r²SCAN with HSE06 band edges gives the Te_{As} defect in AlAs (aluminum arsenide) (remark: this method missed its lab check) a max. stable charge state q of 1 e and a lowest stable charge state of 0.00 e.

r²SCAN predicts that an O atom (bonded to 1 In, 1 Ga and 1 Zn; 2.42 Å from the defect) at interstitial H (charge -1; as a hydroxyl; nearest metals In at 2.4 Å, In at 2.5 Å, Ga at 2.6 Å, Zn at 2.7 Å and Zn at 2.8 Å) in amorphous In-Ga-Zn-O (In:Ga:Zn = 3:1:2) (remark: not checked against measurements; a learned potential made the glass; metals trap two of the electrons, and in HSE06 such forms are almost never as stable as charge +1; without the cell's charged background, about 0.2 eV higher per unit of positive charge; with the core hole its sign may differ) has an initial-state ΔBE(O 1s) vs. the O mean in the defect-free film of -0.17 eV and a ΔE_B(O 1s, initial state) with respect to the same site in the defect-free cell of -0.25 eV.

DD-PBE0 gives interstitial H in amorphous In-Ga-Zn oxide (In:Ga:Zn = 3:2:1) (174-atom sample no. 7, Fermi level at the conduction band minimum, against ½H2) (remark: a learned potential made the glass; the activation energy is too high, to judge by measurements) a formation plus migration energy for long-range diffusion, from the lowest-energy site, charge state +1 of 0.53 eV.

PBE0-D3(BJ) predicts that the gas-phase reaction CaCl2 → CaCl + Cl has a reactant Ca-Cl distance to the leaving group of 2.451 angstrom, an overall Wiberg-Mayer bond order between the leaving ligand and the rest of the complex of 0.36, a relaxed force constant of the breaking bond of 149 N/m, a q_Bader(LG), reactant (LG = leaving group) of -0.82 e and an electronic dissociation energy with fragments kept at their geometries in the reactant of 480 kJ/mol.

rev-vdW-DF2 gives Ni(CH2CHCH2)(ads) on Ni(111) (remark: this method missed its lab check) an E_form (ref. Ni(s), CH4(g), H2(g)) of 3.07 eV.

ωB97M-V//PBE0-D3(BJ) gives the gas-phase reaction AlH2(SH) → AlH + H2S (remark: not checked against measurements) a one-step enthalpic barrier at 298 K of 284.4 kJ/mol, a G_TS − G_reactants at 298 K and 1 bar, single step of 282 kJ/mol, a G_TS − G_reactants at 500 K and 1 bar, single step of 280 kJ/mol and a G_TS − G_reactants at 700 K and 1 bar, single step of 279 kJ/mol.

r²SCAN predicts that an H atom (neighbours Zn at 1.93 Å (which has 3 O), In at 1.94 Å (4 O); nearest O at 2.74 and 2.81 Å) at an O vacancy holding one H (charge +1; as H on metal; the missing O was bonded to 2 In and 2 Zn; nearest metals Zn at 2.0 Å, In at 2.1 Å, In at 2.4 Å, Zn at 2.6 Å and Zn at 3.1 Å) in amorphous In-Ga-Zn-O (In:Ga:Zn = 3:1:1) (remark: such values missed their lab check, which had only other elements; a learned potential made the glass; the sign means little, as η is near 1) has a nuclear quadrupole coupling constant C_Q of ²H of 0.029 MHz and a η (EFG) of 0.92.

RPBE//rev-vdW-DF2 predicts that the reaction AlCpI* → AlI* + (Cp)* on Al/Ni-terminated NiAl(110) (remark: this method puts whole depositions too far uphill) has a Δ_rE for separately adsorbed species of 0.43 eV.

PBEsol gives SrZrO3 (perovskite) ((001) film, -1% epitaxial strain, P21/m structure, pseudocubic cell with a ≤ b) (remark: the same calculation in r2SCAN+rVV10 missed its lab check; r2SCAN+rVV10 missed a lab check of how strain shifts anatase's soft mode) a frequency of the a-polarised soft phonon of 147 cm⁻¹, a soft-mode frequency along the b axis of 115 cm⁻¹, a wavenumber of the soft transverse optical phonon polarised along c of 147 cm⁻¹, a soft-mode share of the a-axis lattice permittivity of 0.18, a proportion of the ionic dielectric response along b arising from the soft phonon of 0.19 and a c-axis soft-mode contribution normalized to the c-axis ionic dielectric constant of 0.13.

HSE06 ΔSCF on r²SCAN+rVV10 geometries predicts that a Cl atom (in BCl2; bonded to B; one of 2 alike) of reacted BCl3 (split into CH3BCl2 (with CH3 from the slab, with no bond to the surface) and Cl (on Si)) on (101) face of alpha-cristobalite SiO2 with 2.4 O-bound trimethylsilyl groups and 2.4 OH groups per square nanometre (coverage 0.61 × 10¹⁴ cm⁻²) (remark: its lab check passed, but had no case like this; one of several forms of this termination; other products may be lower) has a binding energy E_b of the chlorine 2p3/2 level with respect to the vacuum level of the surface without adsorbates (calibrated to one measured line) of 205.08 eV.

transition-state theory with Eckart tunneling on ωB97M-V//ωB97X-D3(BJ) predicts that the gas-phase reaction MoF6 + Si(OH)(NH2)3 → Mo(OSi(NH2)3)F5 + HF (second reactant: a molecular model of a silanol on nitride; surface modeled: silicon nitride) (remark: not checked against measurements) has a log10 per-collision reaction probability (HPL, 100 °C) of -11.2, a log10 per-collision reaction probability (HPL, 200 °C) of -10.1, a log10 per-collision reaction probability (HPL, 300 °C) of -9.4 and a log10 per-collision reaction probability (HPL, 400 °C) of -9.0.

transition-state theory on rev-vdW-DF2//r²SCAN+rVV10 predicts that the reaction BuSH → SBu* + H* (by S-H scission, on the surface's metal atoms; BuSH = butanethiol) on bare TiN(100) slab (surface cell area 1.16 nm², p = 10 Pa) (remark: this method missed its lab check on sticking probabilities; a structure isn't fully relaxed) has an Arrhenius activation energy for reaction from the adsorbed state (250 °C) of 0.60 eV, a log k (base 10, k in s⁻¹) for the surface reaction from the adsorbed state at 250 °C of 7.6, a log10 of the rate constant of the reverse reaction in s⁻¹ at 250 °C of 6.0 and a log10 of the reaction probability at 250 °C of -2.0.